Crystal; Theory; Remark; Result
crystalline Nb3Zr/HfO2 gate stack; r²SCAN; a learned potential made the glass; "work function of the parted electrode 4.254 eV; unrelaxed work of separation 3.297 J/m²"
tetragonal Ga2AsP(100) [zincblende (110)]/tetragonal CuInSe2(110); r²SCAN+rVV10 with dielectric-dependent hybrid r²SCAN band edges; not checked against measurements; "valence offset (film less substrate) -0.03 eV; conduction offset (film less substrate) 1.04 eV"
rhombohedral RbPrSe2(10-11)/orthorhombic MgGeN2(100); r²SCAN+rVV10 with HSE06 band edges; 4f levels left out; "valence offset (film less substrate) 1.26 eV; conduction offset (film less substrate) -0.39 eV"
GaN(0001) contacted by ZrGa; r²SCAN with HSE06 band edges; this method failed its lab check; "electron barrier 0.71 eV; hole barrier 2.44 eV"
Td-WTe2(001) deposited on tetragonal InGaSb2(100) [zincblende (110)]; r²SCAN+rVV10 with HSE06 band edges; this method failed a lab check: a barrier's change between two metals on one substrate; "electron barrier 0.16 eV; hole barrier -0.05 eV"
hexagonal InGaO3(0001) on top of rhombohedral ScCl3(0001); r²SCAN+rVV10; -; "work of separation 0.18 J/m²; shortest distance across 3.15 Å; interface dipole 0.10 eV"
cubic MgSe(100) on top of orthorhombic antiperovskite Ba3GeO(010); r²SCAN+rVV10; -; "work of separation 0.70 J/m²; shortest distance across 1.93 Å; interface dipole 1.31 eV"
Ta(110)/polar orthorhombic hafnia-type ZrO2(100); r²SCAN+rVV10; -; spacing 1.35 Å
HfSSe on MoTe2; HSE06 with r²SCAN's spin-orbit shift; -; "calculated lower sheet's gap 1.367 eV; calculated upper sheet's gap 1.411 eV"
fcc Rh(111) on top of α-ZnAl2S4(110); r²SCAN+rVV10; this method failed a lab check: work of separation; work of separation 1.71 J/m²
Mo0.25W0.75Te2 on MoTe2; r²SCAN+rVV10 with HSE06 band edges; this method failed a lab check: barrier for holes; hole barrier from the lower sheet into the upper -0.270 eV
Ce(111)/Mo2C(111); r²SCAN+rVV10; this method failed its lab check; "work of separation 3.62 J/m²; work of adhesion (at most twice the metal's surface energy) 2.87 J/m²; contact angle 0 degrees"